Computed values

Q: What does r2SCAN give for Ti2Fe2Ni2GaAl [P-4m2]?
A: The bare intraband plasma frequency ħω_p is 3.41 eV, the ħω of the lowest plasmon is 16.43 eV, the solar absorptance α_s (opaque) is 47 %, the visible transmittance T_vis at a film thickness of 10 nm is 21 %, the bandwidth of hyperbolic dispersion is 0.00 eV and the avg. Im ε_inter for λ from 800 to 2500 nm is 28.

Task: estimate the r2SCAN result for HfTi2Ta [P4/mmm].
Answer: bare intraband plasma frequency ħω_p 3.59 eV, minimum unscreened plasma energy over polarizations 3.16 eV, ħω of the lowest plasmon 13.27 eV, plasmonic FOM (−Re ε/Im ε) at 633 nm 0.29, solar absorptance α_s (opaque) 42 % and visible transmittance T_vis at a film thickness of 10 nm 36 %

Q: What does r2SCAN give for the Ca-Mg-Hf compound CaMg14Hf [P-6m2]?
A: The bare intraband plasma frequency ħω_p is 3.81 eV, the minimum unscreened plasma energy over polarizations is 3.39 eV, the ħω of the lowest plasmon is 11.08 eV, the plasmonic FOM (−Re ε/Im ε) at 633 nm is 1.3, the solar absorptance α_s (opaque) is 20 % and the visible transmittance T_vis at a film thickness of 10 nm is 24 %.

Q: What does r2SCAN give for LaOsSi3 (lanthanum osmium silicide) [I4mm]?
A: The bare intraband plasma frequency ħω_p is 4.12 eV, the minimum unscreened plasma energy over polarizations is 3.64 eV, the ħω of the lowest plasmon is 15.95 eV, the solar absorptance α_s (opaque) is 45 %, the visible transmittance T_vis at a film thickness of 10 nm is 20 % and the bandwidth of hyperbolic dispersion is 0.00 eV.

Task: estimate the r2SCAN result for the Sr-Ag-Ga-Sn compound Sr2Ag4Ga3Sn [P-4m2].
Answer: bare intraband plasma frequency ħω_p 4.97 eV, minimum unscreened plasma energy over polarizations 2.11 eV, ħω of the lowest plasmon 11.36 eV, plasmonic FOM (−Re ε/Im ε) at 633 nm 1.1, solar absorptance α_s (opaque) 29 % and visible transmittance T_vis at a film thickness of 10 nm 35 %

Task: estimate the r2SCAN result for BaSrAl4 [F-43m].
Answer: bare intraband plasma frequency ħω_p 4.83 eV, ħω of the lowest plasmon 11.74 eV, plasmonic FOM (−Re ε/Im ε) at 633 nm 0.53, solar absorptance α_s (opaque) 36 %, visible transmittance T_vis at a film thickness of 10 nm 25 % and avg. Im ε_inter for λ from 800 to 2500 nm 40

Task: estimate the r2SCAN result for BaMg5In7 [Imm2].
Answer: bare intraband plasma frequency ħω_p 4.92 eV, minimum unscreened plasma energy over polarizations 4.69 eV, ħω of the lowest plasmon 10.93 eV, plasmonic FOM (−Re ε/Im ε) at 633 nm 0.65, solar absorptance α_s (opaque) 23 % and visible transmittance T_vis at a film thickness of 10 nm 14 %

Task: estimate the r2SCAN result for the Zr-Ag-Sn compound Zr5AgSn3 [P6_3/mcm].
Answer: bare intraband plasma frequency ħω_p 2.58 eV, minimum unscreened plasma energy over polarizations 1.55 eV, ħω of the lowest plasmon 16.09 eV, solar absorptance α_s (opaque) 47 %, visible transmittance T_vis at a film thickness of 10 nm 27 % and bandwidth of hyperbolic dispersion 0.00 eV

Task: estimate the r2SCAN result for the La-Ru-Au compound La8RuAu2 [C2/m].
Answer: bare intraband plasma frequency ħω_p 2.36 eV, minimum unscreened plasma energy over polarizations 1.88 eV, ħω of the lowest plasmon 10.73 eV, plasmonic FOM (−Re ε/Im ε) at 633 nm 0.40, solar absorptance α_s (opaque) 36 % and visible transmittance T_vis at a film thickness of 10 nm 25 %

Task: estimate the r2SCAN result for the Ti-Co-Rh-Ir compound TiCoRhIr [Pmmm].
Answer: bare intraband plasma frequency ħω_p 4.48 eV, minimum unscreened plasma energy over polarizations 3.08 eV, ħω of the lowest plasmon 11.74 eV, solar absorptance α_s (opaque) 37 %, visible transmittance T_vis at a film thickness of 10 nm 9 % and bandwidth of hyperbolic dispersion 0.00 eV

Q: What does r2SCAN give for Mn2PtZn [F-43m]?
A: The bare intraband plasma frequency ħω_p is 5.81 eV, the ħω of the lowest plasmon is 5.44 eV, the solar absorptance α_s (opaque) is 43 %, the visible transmittance T_vis at a film thickness of 10 nm is 31 % and the avg. Im ε_inter for λ from 800 to 2500 nm is 19.

Task: estimate the r2SCAN result for HfOsAs (hafnium osmium arsenide) [P-62m].
Answer: bare intraband plasma frequency ħω_p 3.21 eV, minimum unscreened plasma energy over polarizations 2.23 eV, ħω of the lowest plasmon 22.28 eV, solar absorptance α_s (opaque) 48 %, visible transmittance T_vis at a film thickness of 10 nm 22 % and bandwidth of hyperbolic dispersion 0.00 eV

Task: estimate the r2SCAN+rVV10 result for Sr2Bi4Sb (strontium bismuth antimonide) [Fmmm].
Answer: bare intraband plasma frequency ħω_p 5.88 eV, minimum unscreened plasma energy over polarizations 4.86 eV, ħω of the lowest plasmon 12.08 eV, plasmonic FOM (−Re ε/Im ε) at 633 nm 2.1, solar absorptance α_s (opaque) 22 % and visible transmittance T_vis at a film thickness of 10 nm 43 %

Task: estimate the r2SCAN result for the Ta-Pt-Ga compound TaPt8Ga2 [C2/m].
Answer: bare intraband plasma frequency ħω_p 3.10 eV, minimum unscreened plasma energy over polarizations 2.86 eV, solar absorptance α_s (opaque) 42 %, visible transmittance T_vis at a film thickness of 10 nm 16 %, bandwidth of hyperbolic dispersion 0.00 eV and avg. Im ε_inter for λ from 800 to 2500 nm 41

Q: What does r2SCAN give for the Ba-Ag-In compound Ba2Ag3In2 [Cmcm]?
A: The bare intraband plasma frequency ħω_p is 3.16 eV, the minimum unscreened plasma energy over polarizations is 2.81 eV, the ħω of the lowest plasmon is 8.76 eV, the plasmonic FOM (−Re ε/Im ε) at 633 nm is 0.14, the solar absorptance α_s (opaque) is 42 % and the visible transmittance T_vis at a film thickness of 10 nm is 27 %.

Q: What does r2SCAN give for BaIr2Zn2 [I4/mmm]?
A: The bare intraband plasma frequency ħω_p is 2.32 eV, the minimum unscreened plasma energy over polarizations is 1.87 eV, the ħω of the lowest plasmon is 11.93 eV, the solar absorptance α_s (opaque) is 45 %, the visible transmittance T_vis at a film thickness of 10 nm is 19 % and the bandwidth of hyperbolic dispersion is 0.00 eV.

Task: estimate the r2SCAN result for the Y-Au-Sn compound YAu4Sn2 [R-3m].
Answer: bare intraband plasma frequency ħω_p 5.35 eV, minimum unscreened plasma energy over polarizations 4.43 eV, ħω of the lowest plasmon 11.39 eV, plasmonic FOM (−Re ε/Im ε) at 633 nm 1.2, solar absorptance α_s (opaque) 29 % and visible transmittance T_vis at a film thickness of 10 nm 39 %

Task: estimate the r2SCAN result for Y6Mg23Ru [Fm-3m].
Answer: bare intraband plasma frequency ħω_p 2.32 eV, ħω of the lowest plasmon 11.29 eV, plasmonic FOM (−Re ε/Im ε) at 633 nm 0.72, solar absorptance α_s (opaque) 27 %, visible transmittance T_vis at a film thickness of 10 nm 23 % and avg. Im ε_inter for λ from 800 to 2500 nm 62

Q: What does r2SCAN give for the Co-Ga compound CoGa5 [I4/mcm]?
A: The bare intraband plasma frequency ħω_p is 2.75 eV, the minimum unscreened plasma energy over polarizations is 2.69 eV, the ħω of the lowest plasmon is 14.92 eV, the solar absorptance α_s (opaque) is 38 %, the visible transmittance T_vis at a film thickness of 10 nm is 9 % and the bandwidth of hyperbolic dispersion is 0.00 eV.

Task: estimate the r2SCAN result for Ti3GeCN [P-3m1].
Answer: bare intraband plasma frequency ħω_p 3.47 eV, minimum unscreened plasma energy over polarizations 3.00 eV, ħω of the lowest plasmon 16.19 eV, plasmonic FOM (−Re ε/Im ε) at 633 nm 0.20, solar absorptance α_s (opaque) 40 % and visible transmittance T_vis at a film thickness of 10 nm 26 %

Task: estimate the r2SCAN result for NiRhGa2 [P4/mmm].
Answer: bare intraband plasma frequency ħω_p 5.19 eV, minimum unscreened plasma energy over polarizations 4.65 eV, ħω of the lowest plasmon 18.91 eV, plasmonic FOM (−Re ε/Im ε) at 633 nm 0.08, solar absorptance α_s (opaque) 42 % and visible transmittance T_vis at a film thickness of 10 nm 36 %

Task: estimate the r2SCAN result for the La-Cu-Zn-In compound La2Cu4Zn3In [P-4m2].
Answer: bare intraband plasma frequency ħω_p 4.07 eV, minimum unscreened plasma energy over polarizations 3.41 eV, ħω of the lowest plasmon 11.96 eV, plasmonic FOM (−Re ε/Im ε) at 633 nm 0.72, solar absorptance α_s (opaque) 32 % and visible transmittance T_vis at a film thickness of 10 nm 32 %

Q: What does r2SCAN give for Sr2Ni4Ga3Si [P-4m2]?
A: The bare intraband plasma frequency ħω_p is 4.15 eV, the minimum unscreened plasma energy over polarizations is 2.77 eV, the ħω of the lowest plasmon is 13.15 eV, the plasmonic FOM (−Re ε/Im ε) at 633 nm is 0.69, the solar absorptance α_s (opaque) is 34 % and the visible transmittance T_vis at a film thickness of 10 nm is 35 %.

Task: estimate the r2SCAN result for Zr2MoAl [P4/mmm].
Answer: bare intraband plasma frequency ħω_p 4.15 eV, minimum unscreened plasma energy over polarizations 3.22 eV, ħω of the lowest plasmon 17.93 eV, solar absorptance α_s (opaque) 44 %, visible transmittance T_vis at a film thickness of 10 nm 18 % and bandwidth of hyperbolic dispersion 0.00 eV